{"compound": "the transition state of the gas-phase reaction WCl5 + cyclo[NHSiH2NHSiH2] → W(cyclo[NSiH2NHSiH2])Cl4 + HCl", "system": "doublet path; second reactant: a molecular model of a silazane ring of two Si; surface modeled: silicon nitride", "method": "ωB97X-D3(BJ)", "H-Cl distance (forming bond) [Å]": 1.43, "H-Cl Mayer bond order (forming bond)": 0.68}
{"compound": "the reactant complex of the gas-phase reaction HfCl4 + Si(OH)(NH2)3 → Hf(OSi(NH2)3)Cl3 + HCl", "system": "singlet; second reactant: a molecular model of a silanol on nitride; surface modeled: silicon nitride", "method": "ωB97X-D3(BJ)", "H-Cl distance (bond that the reaction forms) [Å]": 3.15, "H-Cl Mayer bond order (bond that the reaction forms)": 0.00}
{"compound": "encounter complex of PtCl2(CO)2 and CH3CH(CH3)OH in the gas-phase protolysis yielding Pt(CH3CH(CH3)O)Cl(CO)2 and HCl", "system": "in the singlet electronic state", "method": "ωB97X-D3(BJ)", "H-Cl distance (bond that the reaction forms) [Å]": 2.62, "H-Cl Mayer bond order (bond that the reaction forms)": 0.04}
{"compound": "the reactant complex of the gas-phase silylation InCl3 + SiH2Cl2 → In(SiHCl2)Cl2 + HCl", "system": "singlet", "method": "ωB97X-D3(BJ)", "H-Cl distance (bond that the reaction forms) [Å]": 3.13, "H-Cl Mayer bond order (bond that the reaction forms)": 0.00}
{"compound": "the transition state of the gas-phase protolysis WCl5 + N2H4 → W(NH2NH)Cl4 + HCl", "system": "doublet path, step 2 of 2", "method": "ωB97X-D3(BJ)", "H-Cl distance (bond that the reaction forms) [Å]": 1.63, "H-Cl Mayer bond order (bond that the reaction forms)": 0.50}
{"compound": "the transition state of the gas-phase protolysis SiHCl3 + H2O2 → SiHCl2OOH + HCl", "system": "singlet path", "method": "ωB97X-D3(BJ)", "H-Cl distance (forming bond) [Å]": 1.65, "H-Cl Mayer bond order (forming bond)": 0.42}
{"compound": "saddle point for the gas-phase SiCl4 + SiH4 → SiH3SiCl3 + HCl silylation reaction", "system": "on the singlet surface", "method": "ωB97X-D3(BJ)", "H-Cl distance (forming bond) [Å]": 1.68, "H-Cl Mayer bond order (forming bond)": 0.30}
{"compound": "transition state (TS) of the reaction SiCl(CH3)3(g) + Si(OOH)(OSiH3)3(g) → Si(CH3)3(OOSi(OSiH3)3)(g) + HCl(g)", "system": "singlet path; second reactant: a molecular model of a hydroperoxide; surface modeled: silica", "method": "ωB97X-D3(BJ)", "H-Cl distance (forming bond) [Å]": 1.99, "H-Cl Mayer bond order (forming bond)": 0.16}
{"compound": "MoO2Cl2 + HI → MoO2ClI + HCl TS (protolysis, gas phase)", "system": "on the singlet surface", "method": "ωB97X-D3(BJ)", "H-Cl distance (forming bond) [Å]": 1.69, "H-Cl Mayer bond order (forming bond)": 0.31}
{"compound": "reactant complex (RC) of the protolysis ScCl3(g) + H2O2(g) → Sc(OOH)Cl2(g) + HCl(g)", "system": "in the singlet electronic state", "method": "ωB97X-D3(BJ)", "H-Cl distance (bond that the reaction forms) [Å]": 2.30, "H-Cl Mayer bond order (bond that the reaction forms)": 0.09}
{"compound": "reactant complex (RC) of the protolysis BCl3(g) + HN(CH3)2(g) → BCl2N(CH3)2(g) + HCl(g)", "system": "in the singlet electronic state", "method": "ωB97X-D3(BJ)", "H-Cl distance (bond that the reaction forms) [Å]": 2.81, "H-Cl Mayer bond order (bond that the reaction forms)": 0.00}
{"compound": "WOCl4 + N2H4 → WO(NH2NH)Cl3 + HCl TS (protolysis, gas phase)", "system": "on the singlet surface", "method": "ωB97X-D3(BJ)", "H-Cl distance (forming bond) [Å]": 1.45, "H-Cl Mayer bond order (forming bond)": 0.67}
{"compound": "the transition state of the gas-phase protolysis SiCl4 + HCOOH → SiCl3OCHO + HCl", "system": "singlet path", "method": "ωB97X-D3(BJ)", "H-Cl distance (forming bond) [Å]": 1.62, "H-Cl Mayer bond order (forming bond)": 0.45}
{"compound": "product complex of the gas-phase reaction HfCp2Cl2 + cyclo[NHSiH2NHSiH2] → Hf(cyclo[NSiH2NHSiH2])Cp2Cl + HCl", "system": "singlet; second reactant: a molecular model of a silazane ring of two Si; surface modeled: silicon nitride", "method": "ωB97X-D3(BJ)", "H-Cl distance (bond that the reaction forms) [Å]": 1.34, "H-Cl Mayer bond order (bond that the reaction forms)": 0.80}
{"compound": "pre-reaction complex of the gas-phase silylation RuCl2(CO)3 + SiH4 → Ru(SiH3)Cl(CO)3 + HCl", "system": "in the singlet electronic state", "method": "ωB97X-D3(BJ)", "H-Cl distance (bond that the reaction forms) [Å]": 2.94, "H-Cl Mayer bond order (bond that the reaction forms)": 0.00}
{"compound": "saddle point for the gas-phase WOCl4 + SiH2Cl2 → WO(SiHCl2)Cl3 + HCl silylation reaction", "system": "on the singlet surface", "method": "ωB97X-V", "H-Cl distance (forming bond) [Å]": 1.61, "H-Cl Mayer bond order (forming bond)": 0.39}
{"compound": "saddle point for the gas-phase IrCl3 + SiH4 → Ir(SiH3)Cl2 + HCl silylation reaction", "system": "step 2 of 2 on the triplet surface", "method": "ωB97X-D3(BJ)", "H-Cl distance (bond that the reaction forms) [Å]": 1.64, "H-Cl Mayer bond order (bond that the reaction forms)": 0.39}
{"compound": "the reactant complex of the gas-phase reaction MoOCl4 + Si(OH)(OSiH3)3 → MoO(OSi(OSiH3)3)Cl3 + HCl", "system": "singlet; second reactant: a molecular model of a lone silanol; surface modeled: silica", "method": "ωB97X-D3(BJ)", "H-Cl distance (bond that the reaction forms) [Å]": 2.63, "H-Cl Mayer bond order (bond that the reaction forms)": 0.00}
{"compound": "gas-phase reaction WCl5 + Si(OOH)(OSiH3)3 → W(OOSi(OSiH3)3)Cl4 + HCl", "system": "second reactant: a molecular model of a hydroperoxide; surface modeled: silica", "method": "ωB97X-D3(BJ)", "H-Cl distance (new bond in the second product) [Å]": 1.28, "H-Cl Mayer bond order (new bond in the second product)": 0.99}
{"compound": "gas-phase reaction HCl + cyclo[OSiH2OSiH2OSiH2OSiH2] → HOSiH2OSiH2OSiH2OSiH2Cl", "system": "second reactant: a molecular model of a siloxane ring of four Si; surface modeled: silica", "method": "ωB97X-D3(BJ)", "H-Cl distance (reacting bond in the first reactant) [Å]": 1.28, "H-Cl Mayer bond order (reacting bond in the first reactant)": 0.99, "Si-O distance (reacting bond in the second reactant) [Å]": 1.63, "Si-O Mayer bond order (reacting bond in the second reactant)": 1.12, "Hirshfeld charge on the Si at the reaction site in the second reactant [e]": 0.5}
{"compound": "transition state of the gas-phase reaction MoOCl4 + B(OH)(OSiH3)2 → MoO(OB(OSiH3)2)Cl3 + HCl", "system": "singlet path; second reactant: a molecular model of boron's hydroxyl; surface modeled: silica", "method": "ωB97X-D3(BJ)", "H-Cl distance (forming bond) [Å]": 1.51, "H-Cl Mayer bond order (forming bond)": 0.58}
{"compound": "transition state (TS) of the reaction SiCl(CH3)3(g) + Si(NH2)4(g) → Si(CH3)3(NHSi(NH2)3)(g) + HCl(g)", "system": "singlet path, step 2 of 2; second reactant: a molecular model of an amino group; surface modeled: silicon nitride", "method": "ωB97X-D3(BJ)", "H-Cl distance (bond that the reaction forms) [Å]": 1.45, "H-Cl Mayer bond order (bond that the reaction forms)": 0.69}
{"compound": "RhCl(CO)2 + H2O2 → Rh(OOH)(CO)2 + HCl TS (protolysis, gas phase)", "system": "on the singlet surface", "method": "ωB97X-D3(BJ)", "H-Cl distance (forming bond) [Å]": 1.31, "H-Cl Mayer bond order (forming bond)": 0.89}
{"compound": "the gas-phase reaction HCl + cyclo[NHSiH2NHSiH2] → NH2SiH2NHSiH2Cl", "system": "second reactant: a molecular model of a silazane ring of two Si; surface modeled: silicon nitride", "method": "ωB97X-D3(BJ)", "H-Cl distance (broken bond, in the product) [Å]": 3.06, "H-Cl Mayer bond order (broken bond, in the product)": 0.00, "H-N distance (new bond in the product) [Å]": 1.01, "H-N Mayer bond order (new bond in the product)": 0.95, "Si-Cl distance (new bond in the product) [Å]": 2.07, "Si-Cl Mayer bond order (new bond in the product)": 1.09}
{"compound": "reactant complex of the gas-phase reaction HCl + Si(NH2)3 → H + SiCl(NH2)3", "system": "doublet; second reactant: a molecular model of a K centre, which is a threefold Si with an unpaired electron; surface modeled: silicon nitride", "method": "ωB97X-D3(BJ)", "H-Cl distance (bond that the reaction breaks) [Å]": 1.34, "H-Cl Mayer bond order (bond that the reaction breaks)": 0.85, "Si-Cl distance (bond that the reaction forms) [Å]": 3.99, "Si-Cl Mayer bond order (bond that the reaction forms)": 0.00}
{"compound": "the transition state of the gas-phase reaction HfCpCl3 + HOSiH2OSiH2OH → Hf(OSiH2OSiH2OH)CpCl2 + HCl", "system": "singlet path; second reactant: a molecular model of a pair of neighbouring silanols; surface modeled: silica", "method": "ωB97X-D3(BJ)", "remark": "another of the model's groups binds in the highest saddle, which may lie too low", "H-Cl distance (forming bond) [Å]": 1.35, "H-Cl Mayer bond order (forming bond)": 0.80}
{"compound": "precomplex for the vapor-phase conversion of WCl5 and SiH3NHSiH3 into W(N(SiH3)2)Cl4 and HCl", "system": "doublet; second reactant: a molecular model of an imide bridge; surface modeled: silicon nitride", "method": "ωB97X-D3(BJ)", "H-Cl distance (bond that the reaction forms) [Å]": 2.56, "H-Cl Mayer bond order (bond that the reaction forms)": 0.00}
{"compound": "gas-phase reaction H2O + SiCl(OSiH3)3 → HCl + Si(OH)(OSiH3)3", "system": "second reactant: a molecular model of a chloride; surface modeled: silica", "method": "ωB97X-D3(BJ)", "H-Cl distance (new bond in the first product) [Å]": 1.28, "H-Cl Mayer bond order (new bond in the first product)": 0.99, "Si-O distance (new bond in the second product) [Å]": 1.63, "Si-O Mayer bond order (new bond in the second product)": 1.34, "Hirshfeld charge on the Si at the reaction site in the second product [e]": 0.61}
{"compound": "encounter complex of MoCl5 and (CH3)2NNH2 in the gas-phase protolysis yielding Mo(CH3N(CH3)NH)Cl4 and HCl", "system": "multiplicity = 2", "method": "ωB97X-D3(BJ)", "H-Cl distance (bond that the reaction forms) [Å]": 2.80, "H-Cl Mayer bond order (bond that the reaction forms)": 0.00}
{"compound": "reactant complex (RC) of the protolysis AlCl3(g) + H2O2(g) → Al(OOH)Cl2(g) + HCl(g)", "system": "in the singlet electronic state", "method": "ωB97X-D3(BJ)", "H-Cl distance (bond that the reaction forms) [Å]": 2.26, "H-Cl Mayer bond order (bond that the reaction forms)": 0.09}
{"compound": "reactant complex of the gas-phase reaction HfCp2Cl2 + Si(OH)(CH3)(OSiH3)2 → Hf(OSi(CH3)(OSiH3)2)Cp2Cl + HCl", "system": "singlet; second reactant: a molecular model of a silanol beside a methyl; surface modeled: a low-k organosilicate", "method": "ωB97X-D3(BJ)", "H-Cl distance (bond that the reaction forms) [Å]": 2.24, "H-Cl Mayer bond order (bond that the reaction forms)": 0.10}
{"compound": "the transition state of the gas-phase silylation RhCl(CO)2 + SiH2Cl2 → Rh(SiHCl2)(CO)2 + HCl", "system": "singlet path, step 2 of 2", "method": "ωB97X-D3(BJ)", "H-Cl distance (bond that the reaction forms) [Å]": 1.52, "H-Cl Mayer bond order (bond that the reaction forms)": 0.54}